| Compound | Space group | Functional | Result | expt. |
|---|---|---|---|---|
| beta-CoSO4 | - | r²SCAN+U | ΔEf -1.55 eV atom⁻¹ | formation enthalpy = -867.9 kJ/mol (298 K) |
| Co3Cs2F12 | C2/m | r²SCAN+U | mass density 3.91 g/cm³; energy above the lowest-energy combination of other phases 20 meV atom⁻¹ | - |
| Cr3SeI7 | P3m1 | r²SCAN+rVV10 | ΔEf -0.64 eV atom⁻¹ | - |
| double half-Heusler NiFeTi2Sb2 | - | PBE | mass density 7.26 g/cm³; energy above the lowest-energy combination of other phases -154 meV atom⁻¹; cohesive energy of the solid 4.85 eV atom⁻¹ | - |
| NiLaAsO6 | P312 | r2SCAN | shear modulus μ 67 GPa; tensile modulus 178 GPa | - |
| defect chalcopyrite Ga2ZnSe4 | - | PBE | magnetization M 0.00 Bohr magnetons per atom | - |
| Cs2CoO3 | Cmcm | r²SCAN+U | maximum local magnetic moment 2.85 Bohr magnetons; μ_0M_s 0.00 T; E(lowest non-FM order) − E(FM) -295.7 meV per magnetic atom | - |
| Zn4LaSb12 | Im-3 | a learned potential, on a structure that the potential relaxed and DFT didn't | volume of the MLFF-optimized structure without DFT optimization 26.32 Å³/atom; ΔEf with both energy and relaxation from an ML potential instead of DFT -0.037 eV atom⁻¹; energy relative to competing phases from a machine-learning potential, on a geometry optimized with the potential but not with DFT 199 meV atom⁻¹ | - |
| Ru2Lu | Fd-3m | r2SCAN | ΔEf -0.35 eV atom⁻¹ | - |
| Tl3NaSe4 | P4/nbm | r2SCAN | mass density 7.07 g/cm³; energy above the lowest-energy combination of other phases 19 meV atom⁻¹; cohesive energy of the solid 2.70 eV atom⁻¹ | - |
| TlCdBa | P-62m | r2SCAN | ΔEf -0.37 eV atom⁻¹ | - |
| BiAgRb2Br6 | Fm-3m | r2SCAN | mass density 4.47 g/cm³; energy above the lowest-energy combination of other phases 19 meV atom⁻¹; cohesive energy of the solid 2.71 eV atom⁻¹ | - |